Calculated properties

Within r2SCAN meta-GGA, Cs1 O3 Rb1 Ti1 [C2/c, monoclinic] is found to have a field gradient Vzz (Cs) of -11.5 ×10²¹ V/m², a field gradient's asymmetry (Cs) of 0.03, a quadrupole coupling size (Cs) of 0.952 MHz, a highest NQR line (Cs) of 0.204 MHz, a field gradient Vzz (Rb) of -6.76 ×10²¹ V/m² and a field gradient's asymmetry (Rb) of 0.62.
Ba2 Fe1 O6 Re1 [I4/mmm, tetragonal] was studied in r2SCAN+U, where its field gradient Vzz (Ba) equals 1.91 ×10²¹ V/m², its field gradient's asymmetry (Ba) equals 0.00, its quadrupole coupling size (Ba) equals 10.9 MHz, its highest NQR line (Ba) equals 5.45 MHz, its field gradient Vzz (Fe) equals 14.3 ×10²¹ V/m² and its field gradient's asymmetry (Fe) equals 0.00.
LiCa2Rh3 [R-3m] was studied in r2SCAN meta-GGA, where its field gradient Vzz (Li) equals -0.27 ×10²¹ V/m², its field gradient's asymmetry (Li) equals 0.00, its quadrupole coupling size (Li) equals 0.262 MHz, its highest NQR line (Li) equals 0.131 MHz, its field gradient Vzz (Ca) equals -0.99 ×10²¹ V/m² and its field gradient's asymmetry (Ca) equals 0.00.
CsCd(SCN)3 [P21/c] was studied in r2SCAN meta-GGA, where its field gradient Vzz (Cs) equals 2.88 ×10²¹ V/m², its field gradient's asymmetry (Cs) equals 0.65, its quadrupole coupling size (Cs) equals 0.239 MHz and its highest NQR line (Cs) equals 0.049 MHz.
Within r2SCAN+rVV10, Tl2PdAs2Se6 [P-3] is found to have a field gradient Vzz (Se) of -36.8 ×10²¹ V/m² and a field gradient's asymmetry (Se) of 0.63.
Within r2SCAN meta-GGA, Pt9 Rh1 Ti2 [P4/mmm, tetragonal] is found to have a field gradient Vzz (Ti) of -0.56 ×10²¹ V/m², a field gradient's asymmetry (Ti) of 0.15, a quadrupole coupling size (Ti) of 3.37 MHz, a highest NQR line (Ti) of 0.721 MHz, a field gradient Vzz (Rh) of -1.63 ×10²¹ V/m² and a field gradient's asymmetry (Rh) of 0.39.
Within r2SCAN meta-GGA, Sc3RhGaAl2Sn2 [Amm2] is found to have a field gradient Vzz (Al) of -2.80 ×10²¹ V/m², a field gradient's asymmetry (Al) of 0.28, a quadrupole coupling size (Al) of 9.94 MHz, a highest NQR line (Al) of 2.94 MHz, a field gradient Vzz (Sn) of -11.0 ×10²¹ V/m² and a field gradient's asymmetry (Sn) of 0.44.
Ac1 O6 Pd1 Ta1 [P-31c, trigonal] was studied in r2SCAN meta-GGA, where its field gradient Vzz (Ac) equals -23.7 ×10²¹ V/m², its field gradient's asymmetry (Ac) equals 0.00, its field gradient Vzz (Ta) equals 9.77 ×10²¹ V/m², its field gradient's asymmetry (Ta) equals 0.00, its quadrupole coupling size (Ta) equals 749 MHz and its highest NQR line (Ta) equals 160 MHz.